Simulation summary

(010) CoPt6Ni5 surface (#65), 5.7 Å film by GGA-PBEsol -> work function φ 5.4 eV
lithium cadmium borate (LiCdBO3) (#2) by r²SCAN -> enthalpy of formation -2.1 eV per atom
Y3NiIn3Sn2 (#189) by vdW-DF2 -> DOS within ~0.2 eV of EF 0.578 states/eV per atom
TiAgZnIn (P4mm), (110) surface, 4.2 Å film by HSE (remark: doubtful: it includes the strain energy of another functional's geometry) -> γ_surf 1.1 J/m^2
CsBr2 (I4/mmm), (110) surface, 13.8 Å film by HSE -> computed energy band gap 3.2 eV
Co7Cu (#166) by r²SCAN -> enthalpy of formation 0.0 eV per atom
CdZn5O6 (C222), neutral Zn vacancy (site 2 of 3), 24-atom cell by GGA-PBEsol (remark: doubtful: the moment doesn't fit the electron count, so bands are partly filled on this k-mesh) -> total magnetic moment per cell 1.685 Bohr magnetons, max. atomic spin moment ms 0.287 Bohr magnetons
BaAgI3 (C2/m) by optB88-vdW -> effective mass of electrons 0.29 m₀